{"formula": "ZrSnS2Se2", "sg": "Cm", "xc": "r2SCAN+D3(BJ)", "minimum first-shell coordination distance d_min of Se [angstrom]": 2.671, "maximum first-shell bond length around selenium [angstrom]": 2.771}
{"formula": "mullite-type Bi2Ga2Al2O9", "xc": "MACE-MPA-0 (machine-learned potential)", "mean atomic volume [Å³/atom]": 12.9}
{"formula": "B1 LaAs", "case": "pressure: 2 GPa", "xc": "GGA-PBE", "remark": "doubtful", "density of states within about 0.2 eV of the Fermi energy [states/eV per atom]": 0.102}
{"formula": "CuZnO2", "sg": "P3m1", "xc": "r²SCAN", "formation energy from the elements [eV atom⁻¹]": -1.04}
{"formula": "Li2AgAl", "sg": "F-43m", "xc": "GGA-PBEsol", "c44 [GPa]": 51.98, "ħω_p (directional average) [eV]": 7.609, "directionally averaged resistivity–mean free path product [10⁻¹⁶ Ω m²]": 8.845, "Poisson's ratio (Hill)": 0.269, "longitudinal sound velocity vl (polycrystalline) [km s⁻¹]": 4.890, "aggregate shear-wave velocity VS [km s⁻¹]": 2.749}
{"formula": "ordered Hg0.2Zn0.8S0.6Se0.4", "sg": "Cm", "xc": "WC", "remark": "without LO-TO splitting", "ω_max(Γ) [cm-1]": 342}
{"formula": "Mg6SSe5", "sg": "P3m1", "xc": "PET-OMat-S (machine-learned potential)", "mean atomic volume [Å³/atom]": 26.3}
{"formula": "ScCu2GaO4", "sg": "P-3m1", "case": "(0001) plane strained biaxially by +3%", "xc": "HSE", "calculated direct gap Eg,dir [eV]": 3.041}
{"formula": "ordered InAs0.25P0.75", "sg": "P1", "case": "ordered Cm structure with 42% unlike-atom pairs", "xc": "PBE0", "calculated energy gap [eV]": 1.66}
{"formula": "CrPbO4", "sg": "Cmmm", "case": "(001) plane strained biaxially by +0.5%", "xc": "DFT-LDA", "density of states within about 0.2 eV of the Fermi energy [states/eV per atom]": 0.405, "spin polarization near the Fermi level [%]": 92.26, "largest on-site spin moment [μB]": 1.855}
{"formula": "TiWO5", "sg": "Pmn21", "case": "(001) plane strained biaxially by -0.5%", "xc": "GGA-PBE", "mean atomic volume [Å³/atom]": 13.5}
{"formula": "half-Heusler TiPtGe", "case": "(111) plane strained biaxially by +1%", "xc": "GGA-PBE", "remark": "without LO-TO splitting", "ω_max(Γ) [cm-1]": 235}